cubic CoRhReSi [F4̄3m, cubic], keeping the MnRhCoSi lattice by HISS => calculated band gap 0.00 eV
VCu5 [Cmmm] by GGA-PBEsol (remark: not the ground state) => volume 11.8 Å^3/atom
CdNiOS [P4/nmm] by r²SCAN (remark: without LO-TO splitting) => maximum zone-center phonon frequency (no LO-TO splitting) 575 cm⁻¹
Ir2CuZn [P4mm], +0.75% uniaxial strain along [100] by HSE => lowest q = 0 optical phonon frequency ν_opt (minus sign if imaginary) 110.8 cm⁻¹
ZrTiNi4Si4 [Cmmm] by LDA => volume 12.7 Å^3/atom
trigonal Al₂Ga₃InSb₆ [P3m1, trigonal] by GGA-PBEsol => C44 21.76 GPa, Poisson's ratio (Hill) 0.273, empirical Vickers hardness estimate 4.018 GPa, speed of sound (longitudinal, polycrystalline) 4.062 km s⁻¹, transverse elastic wave velocity in the polycrystal 2.271 km s⁻¹, elastic-constant Debye temperature TD 243.0 K
rhombohedral SnCd₄S₄Te [R3m, rhombohedral] by GGA-PBEsol => volume 21.7 Å^3/atom
tetragonal AuSc₂O₂ [I4/mmm, tetragonal] by optB88-vdW => volume 14.8 Å^3/atom
orthorhombic BAl₂InN₃P [Amm2, orthorhombic] by GGA-PBEsol => formation energy -0.67 eV/atom
rhombohedral KSbTe₂ [R3m, rhombohedral] by GGA-PBEsol => calculated band gap 0.58 eV
Sr3La4O9 [R32] by LDA => electron effective mass 0.49 m₀
orthorhombic Sn₂GePb₅ [Cmm2, orthorhombic], (001) biaxial strain, ε = +2% by AM05 => volume 38.0 Å^3/atom